Simulation summary

crystal & case & functional & remark & E$_B$(Ta 4f7/2) − E$_B$(substrate Ta 4f7/2) [eV] \\
\hline
clean c-TaN(100) with a distorted structure & surface Ta atom (bonded to 5 N, and to F of the adsorbate; 0.6 Å below the adsorbate-free surface's top heavy atom; one of 4 alike) beside intact adsorbed MoF6, θ = 0.65 nm⁻² & RPBE ΔSCF on r2SCAN+rVV10 geometries & its lab check passed, but had no case like this; the thin slab distorts; the surface is metastable, as it has a lower form; the slab is probably too thin, so it may be 0.4 eV off; at best metastable, as a reacted form is lower & 0.06 \\